Q: What does r2SCAN+D4 give for monoclinic ZrSe3 (space group #11)?
A: The surface selenium vacancy formation energy is 0.52 eV.